formula  symmetry  system  functional  remark  integrated p spin density inside the atomic PAW sphere [electrons]
zircon-type hafnium(IV) silicate  -  Y_Hf-Vac_O complex, charge 0, spin 1/2, about Cs symmetry, nucleus: O with 1 Si at 1.62 Å, 1 Hf at 2.11 Å and 1 Y at 2.33 Å, 3.5 Å from the atom with the most spin, mean of 2 alike  HSE06 hybrid DFT  this charge is never the stable one  0.008
monoclinic HfO2  P21/c  Si on Hf's site next to interstitial Li, charge 0, spin 1/2, about C1 symmetry, nucleus: O with 1 Si at 1.67 Å and 2 Hf at 2.14 to 2.15 Å, 1.67 Å from the atom with the most spin  HSE06 hybrid DFT  this charge is never the stable one  0.038
alpha-aluminum(III) oxide  R3̄c, rhombohedral  Ga_Al-N_O complex, charge +2, spin 1/2, about C1 symmetry, nucleus: O with 3 Al at 1.87 to 2.06 Å and 1 Ga at 2.01 Å, 2.54 Å from the atom with the most spin  HSE06 hybrid DFT  -  0.042
monoclinic zirconium(IV) oxide  -  Si_Zr-Oᵢ complex, charge -1, spin 1/2, about C1 symmetry, nucleus: O with 4 Zr at 2.15 to 2.26 Å and 1 O at 2.37 Å, 3.95 Å from the atom with the most spin  HSE06 hybrid DFT  this charge is never the stable one  0.012
wurtzite AlN  P63mc  Zn on Al's site next to Zr on Al's site, charge +1, spin 1/2, about Cs symmetry, nucleus: N with 4 Al at 1.89 Å, 2.92 Å from the atom with the most spin, mean of 2 alike  HSE06 hybrid DFT  -  0.034
beta-trisilicon tetranitride  P6₃/m, hexagonal  C_Si-Ge_Si complex, charge -1, spin 1/2, about C1 symmetry, nucleus: N with 1 C at 1.44 Å and 2 Si at 1.75 to 1.76 Å, 1.44 Å from the atom with the most spin  HSE06 hybrid DFT  -  0.016
BN  F-43m  B on N's site, charge +1, spin 1/2, about Cs symmetry, nucleus: N with 4 B at 1.55 to 1.57 Å, 2.54 Å from the atom with the most spin, mean of 2 alike  HSE06 hybrid DFT  the ground state is unsure  0.029
hexagonal gallium mononitride  -  Ca_Ga-Cd_Ga complex, charge +1, spin 3/2, about C1 symmetry, nucleus: N with 2 Ga at 1.91 Å, 1 Cd at 2.16 Å and 1 Ca at 2.25 Å, 3.83 Å from the atom with the most spin  HSE06 hybrid DFT  a state with opposed spins is lower; the ground state is unsure  0.467
alpha-quartz SiO2  P3221  F on O's site next to Hf on Si's site, charge 0, spin 1/2, about C1 symmetry, nucleus: O with 1 Si at 1.60 Å and 1 Hf at 1.92 Å, 3.55 Å from the atom with the most spin  HSE06 hybrid DFT  this charge is never the stable one  0.006
MgO (magnesium monoxide)  Fm3̄m, cubic  N_O-Vac_Mg complex, charge +1, spin 1, about Cs symmetry, nucleus: O with 5 Mg at 2.00 to 2.07 Å, 2.97 Å from the atom with the most spin  HSE06 hybrid DFT  -  0.011
α-quartz GeO2  P3121  Mg on Ge's site, charge +2, spin 2, about C1 symmetry, nucleus: O with 1 Ge at 1.82 Å and 1 Mg at 2.13 Å, 3.07 Å from the atom with the most spin, mean of 3 alike  HSE06 hybrid DFT  a lower, rearranged state exists; the ground state is unsure  0.728
sinoite (disilicon dinitride oxide)  -  B_Si-B_Si complex, charge -1, spin 1/2, about C1 symmetry, nucleus: O with 1 B at 1.47 Å and 1 Si at 1.61 Å, 2.51 Å from the atom with the most spin  HSE06 hybrid DFT  -  0.022